MgNi4O8 in R-3m, rhombohedral by r²SCAN+U → bulk modulus 118 GPa
Ba3Sb2O6 in P-1 by r2SCAN → bulk modulus 45 GPa
ordered In0.75Al0.25Sb in I-42m, tetragonal by r²SCAN+rVV10 → bulk modulus 49 GPa
Br4Cs2Zn in Pnma, orthorhombic by r2SCAN → bulk modulus 12 GPa
Gd5Ni2Sb in I4/mcm, tetragonal by r²SCAN+rVV10 → bulk modulus 60 GPa
RbAuS in Cmcm by r²SCAN+rVV10 → bulk modulus 21 GPa
La4Pt3 in R-3c, rhombohedral by r2SCAN → bulk modulus 61 GPa
Ge2Os in C2/m, monoclinic by r2SCAN → bulk modulus 181 GPa
AlInS3 in P61, hexagonal by r²SCAN+rVV10 → bulk modulus 36 GPa
Ba5O15Ta4 in P-3m1, trigonal by r²SCAN+rVV10 → bulk modulus 133 GPa
OsTc3Y2 in P63/mmc, hexagonal by r2SCAN → bulk modulus 188 GPa
Ge2Ir3 in Cmcm, orthorhombic by r2SCAN → bulk modulus 249 GPa
popovite (As2Cu5O10) by r²SCAN+U → bulk modulus 68 GPa
Al3C3Lu in P63/mmc, hexagonal by r2SCAN → bulk modulus 173 GPa
Au2BaBi2 in P21/m, monoclinic by r2SCAN → bulk modulus 59 GPa
Ag5Au3 in Cmmm by r2SCAN → bulk modulus 120 GPa